{"compound": "w-AlN", "system": "N_{Al}, charge +1, spin 1/2, about Cs symmetry, nucleus: Al with 4 N at 1.86 to 2.09 Å, 3.09 Å from the atom with the most spin, mean of 2 alike", "method": "HSE", "remark": "the isotropic part lacks core polarization", "principal ²⁷Al hyperfine value (smallest in size) [MHz]": 2.06, "principal ²⁷Al hyperfine value (middle in size) [MHz]": 2.28, "principal ²⁷Al hyperfine value (largest in size) [MHz]": 5.12}
{"compound": "α-Al2O3", "space_group": "R-3c", "system": "Zr on Al's site, charge -1, spin 1, about C3 symmetry, nucleus: Al with 6 O at 1.84 to 1.97 Å, 4.76 Å from the atom with the most spin, mean of 3 alike", "method": "HSE", "remark": "the isotropic part lacks core polarization", "principal ²⁷Al hyperfine value (smallest in size) [MHz]": 2.50, "principal ²⁷Al hyperfine value (middle in size) [MHz]": 2.62, "principal ²⁷Al hyperfine value (largest in size) [MHz]": 3.32}